Simulation summary

InGaZnO4 in the amorphous state, Zn atom (bonded to 5 O; to 4 O without the defect; 2.32 Å from the defect) at interstitial H (charge +1; as a hydroxyl; nearest metals Zn at 2.3 Å, Zn at 2.3 Å, Zn at 2.5 Å, In at 2.6 Å and Ga at 2.9 Å) | HSE06 on r2SCAN geometries (remark: such values missed their lab check; a learned potential made the glass) | ⁶⁷Zn quadrupolar coupling constant C_Q: -18.4 MHz